DFT results

1. RhPt (R-3m), neutral Pt vacancy, 32-atom cell, Rh-rich: r2SCAN defect formation energy 1.2 eV
2. yttrium hafnate (Y2Hf2O7) (#12), neutral oxygen-site vacancy (2-fold site), 33-atom supercell, elemental reference states: MACE-MPA-0+D3(BJ) (machine-learned potential) defect formation energy 6.1 eV
3. BiSbSeTe2 (P1), neutral Bi vacancy (next to 1 Se and 5 Te), 30-atom cell, from the pure elements: PET-OMat-S+D3(BJ) (machine-learned potential) defect formation energy 1.8 eV
4. S1 Sb2 Se1 Te1, neutral tellurium-site vacancy (6-fold site) in a sheet, 20-atom supercell, elemental reference states: MS2 (remark: doubtful: it includes the strain energy of another functional's geometry) defect formation energy 1.4 eV
5. L12 ScPt3, neutral platinum antisite on the scandium site, supercell of 32 atoms, under platinum-rich conditions: PBE defect formation energy 0.4 eV
6. WMoSe4 (tungsten molybdenum selenide) (#187), neutral molybdenum-site vacancy, biaxially strained by -1.2% in the (0001) plane, supercell of 24 atoms, pure-element chemical potentials: PBE+D3(BJ) defect formation energy 5.2 eV
7. SnSiO4 (C2221), neutral Si-on-Sn antisite, 24-atom cell, from the pure elements: PBEsol defect formation energy -4.5 eV
8. elemental selenium (Se) (#152), neutral copper interstitial, 27-atom supercell, elemental reference states: PBE+D3(BJ) (remark: doubtful: it includes the strain energy of another functional's geometry) defect formation energy 1.6 eV
9. Cd2 S1 Se1 (#31), neutral selenium antisite on the sulfur site, 32-atom supercell, elemental reference states: MACE-MPA-0 (machine-learned potential) defect formation energy 0.0 eV
10. ScIn3Al2N6 (scandium indium aluminum nitride) (#156), neutral indium-site vacancy (site 3 of 3), 36-atom supercell, elemental reference states: PBEsol defect formation energy 6.6 eV
11. InGa3Se2S2 (P3m1), neutral S vacancy (next to 3 Ga), 32-atom cell, from the pure elements: SevenNet-0+D3(BJ) (machine-learned potential) defect formation energy 2.5 eV
12. Mo1 Se1 Te1 (#164), neutral fluorine interstitial, 24-atom supercell, elemental reference states: LDA (remark: doubtful: it includes the strain energy of another functional's geometry) defect formation energy -1.1 eV
13. Hf3ZrN4 (hafnium zirconium nitride) (#8), neutral carbon interstitial, 40-atom supercell, elemental reference states: PBE defect formation energy 4.2 eV
14. Ge1 O4 Si1 (#65), neutral germanium-site vacancy, 24-atom supercell at +2% (001) epitaxial strain ({001} in tetragonal indexing), pure-element chemical potentials: SevenNet-l3i5 (machine-learned potential) defect formation energy 10.7 eV
15. HfTa2NbC4 (hafnium tantalum niobium carbide) (#65), neutral hafnium-site vacancy, 32-atom supercell, elemental reference states: PBE defect formation energy 5.4 eV
16. Cu6PtGa intermetallic (#123), neutral copper-site vacancy (next to 8 Cu and 4 Ga), 32-atom supercell, elemental reference states: MACE-MPA-0 (machine-learned potential) defect formation energy 0.6 eV
17. C1 Ga2 S1 (#160), neutral gallium-site vacancy (4-fold site), 28-atom supercell, elemental reference states: PBE+D3(BJ) (remark: doubtful: it includes the strain energy of another functional's geometry) defect formation energy 2.8 eV
18. ZrMoN2 (zirconium molybdenum nitride) (#187), neutral zirconium-site vacancy, 36-atom supercell, elemental reference states: PBEsol defect formation energy 1.6 eV
19. hexagonal germanium(IV) oxide, neutral germanium-site vacancy, supercell of 27 atoms, under germanium-rich conditions: revPBE (remark: doubtful: it includes the strain energy of another functional's geometry) defect formation energy 10.0 eV
20. HfZrTiN3 (P3m1), neutral Ti vacancy, 24-atom cell, from the pure elements: PW91 (remark: doubtful: it includes the strain energy of another functional's geometry) defect formation energy 3.1 eV
21. TiMoS4 (titanium molybdenum sulfide) (#187), neutral molybdenum antisite on the titanium site, 24-atom supercell, elemental reference states: PBE+D3(BJ) defect formation energy 1.4 eV
22. Mg5ZnS6 (Cmmm), neutral Mg vacancy (site 2 of 3), 24-atom cell, from the pure elements: LDA (remark: doubtful: it includes the strain energy of another functional's geometry) defect formation energy 5.5 eV
23. Al3 B1 N4 (#111), neutral aluminum-site vacancy (site 2 of 2), biaxially strained by +2.4% in the (001) plane, supercell of 32 atoms, pure-element chemical potentials: PBEsol defect formation energy 7.7 eV
24. Bi3 S2 Sb3 Se4 (#156), neutral selenium-site vacancy (site 1 of 4), 36-atom supercell, elemental reference states: rev-vdW-DF2 defect formation energy 1.7 eV